monoclinic InTaO4 | MS2 | calculated band gap 3.95 eV
monoclinic AuAg2Te2 in C2/m, under biaxial strain of -1.2% in the (010) plane | DFT (r2SCAN) | calculated band gap 0.00 eV
monoclinic CuS in P2_1/c, constrained to the AuS lattice | DFT (LDA) | calculated band gap 0.00 eV
rhombohedral SrLu2HfO6 in R-3 | r2SCANh | calculated band gap 5.37 eV
tetragonal ordered Mg0.25Hg0.5Zn0.25Te in I-4 | sX-LDA | calculated band gap 1.18 eV
tetragonal GdSn3 in P4/mmm, ε_[110] = -1.5%, uniaxial | DFT (PBEsol) | calculated band gap 0.00 eV
orthorhombic Ru3Co in Imm2 | HSE03 | calculated band gap 0.00 eV
monoclinic C6Cl2N2S4 in P2_1/c, under 2 GPa | HSE06+D3(BJ) | calculated band gap 1.12 eV
trigonal MgZn5S4Se2 in P3m1, under 3 GPa | AK13 | calculated band gap 3.23 eV
tetragonal MnFe5Ga4 in P4/mmm | hybrid DFT (HSE06) (remark: doubtful: the cell isn't fully relaxed) | calculated band gap 0.00 eV
Ti2W10Al3Cu in Fmm2 | DFT (r2SCAN) | calculated band gap 0.00 eV
monoclinic CuPbS3 in P2_1/m, constrained to the CuGeS3 lattice | r2SCAN+rVV10 | calculated band gap 0.00 eV
tetragonal BaLaRu2O6 in P4/mmm, constrained to the BaLaFe2O6 lattice | DFT (r2SCAN) | calculated band gap 0.00 eV
orthorhombic OsCl4 in Cmmm, +2% biaxial strain parallel to (001), zero out-of-plane strain | HSE06+D3 | calculated band gap 2.13 eV
monoclinic SnWO5 in C2, ε_[010] = +1%, uniaxial | hybrid DFT (HSE06) | calculated band gap 3.82 eV
HfNb6C2N5 in Imm2, at 4 GPa | hybrid DFT (HSE06) | calculated band gap 0.00 eV